Q: What does HSE06 give for Hf2N3Ti2 (space group Imm2, No. 44) (remark: doubtful: the average over energy may be far from the value at the Fermi level itself, and can even change the other way)?
A: The mean density of states in a window of roughly ±0.2 eV centred on E_F is 0.288 states/eV per atom.

Q: What does PBEsol give for Mg4RhNi (space group P4/mmm) (remark: doubtful)?
A: The mean density of states in a window of roughly ±0.2 eV centred on E_F is 0.389 states/eV per atom.

Task: estimate the WC result for Au3Ag (space group I4/mmm).
Answer: mean density of states in a window of roughly ±0.2 eV centred on E_F 0.267 states/eV per atom and mean Fermi speed 12.60 10⁵ m/s

Q: What does LDA give for Cu5Si (space group R32, No. 155)?
A: The mean density of states in a window of roughly ±0.2 eV centred on E_F is 0.274 states/eV per atom.

Task: estimate the r2SCAN result for Pd3Pt (space group P-6m2, No. 187) (same cell size and shape as PtAu3).
Answer: mean density of states in a window of roughly ±0.2 eV centred on E_F 2.368 states/eV per atom, mean Fermi speed 2.271 10⁵ m/s, Drude plasma energy ħω_p averaged over directions 5.697 eV, ω_p (basal plane) 6.216 eV, intraband plasma energy for polarisation parallel to the c axis 4.482 eV and ρ × λ (directional average) 5.390 10⁻¹⁶ Ω m²

Task: estimate the HSE06 result for YbNi2Si2 (space group I4/mmm) (+1.5% biaxial strain in the (100) plane, other dimensions held).
Answer: mean density of states in a window of roughly ±0.2 eV centred on E_F 0.484 states/eV per atom, energy difference ΔE with respect to the unstrained lattice 5.363 meV/atom and mean in-plane normal stress in the tension-positive convention 3.773 GPa

Task: estimate the MS0 result for RuRh2 (space group I4/mmm).
Answer: mean density of states in a window of roughly ±0.2 eV centred on E_F 0.892 states/eV per atom and mean Fermi speed 5.782 10⁵ m/s

Task: estimate the LDA result for CHf4O3 (space group P4/mmm, No. 123) (same cell size and shape as Hf4CN3).
Answer: mean density of states in a window of roughly ±0.2 eV centred on E_F 0.383 states/eV per atom

Task: estimate the r2SCAN+D3(BJ) result for Au2BaMgZn2 (space group P-3m1, No. 164).
Answer: mean density of states in a window of roughly ±0.2 eV centred on E_F 0.498 states/eV per atom

Task: estimate the optB88-vdW result for RuSn2 (space group I4/mcm) (+1% biaxial strain in the (110) plane).
Answer: mean density of states in a window of roughly ±0.2 eV centred on E_F 0.728 states/eV per atom, energy difference ΔE with respect to the unstrained lattice 2.399 meV/atom and mean in-plane normal stress in the tension-positive convention 1.833 GPa

Task: estimate the PBEsol result for Hf5Mo (space group Cmmm, No. 65).
Answer: mean density of states in a window of roughly ±0.2 eV centred on E_F 1.053 states/eV per atom, modulus of rigidity (Hill average) 54.49 GPa, E_VRH 142.3 GPa, Poisson's ratio (Hill) 0.306, longitudinal sound velocity v_l (polycrystalline) 3.814 km/s and transverse elastic wave velocity in the polycrystal 2.016 km/s

Q: What does BLYP give for Fe2Co3Pd (space group P4mm) (on the lattice of Fe2Co3Ni)?
A: The mean density of states in a window of roughly ±0.2 eV centred on E_F is 1.040 states/eV per atom, the spin polarisation near the Fermi level is -54.88 % and the largest local magnetic moment (spin contribution) is 2.460 Bohr magnetons.